near-interfacial V_O defect with one H atom added, a-HfO₂ on a-Al₂O₃ (0.1 Å into the amorphous Al2O3 from interface 1) was studied in r2SCAN meta-GGA (remark: one site in one model; a metastable level in HSE06; the glass itself may hold the carrier; the passivant doesn't stay bonded at the defect; its depth differs with its charge; the same calculation in HSE06 missed its lab check), where its transition level above valence band of amorphous HfO2 (+3/+2) equals 4.01 eV.
Within HISS, C on Hf's site near the interface of amorphous HfO2 on amorphous SiO2 (0.1 Å into the amorphous SiO2 from interface 2, at a site bonded to 7 O) (remark: one site in one model; includes a wider rearrangement of the stack; not converged with the cell's size; the same calculation in HSE06 missed its lab check) is found to have a transition level above valence band of amorphous HfO2 (0/-2) of 4.30 eV and a transition level above valence band of amorphous HfO2 (-2/-4) of 5.39 eV.